Formula	Symmetry	Method	Remark	B-site bond distance averaged over the first neighbor shell [Å]
B2NP	R3m	DFT (PBE)	doubtful: the result may have an error that comes from the set-up or the analysis	1.762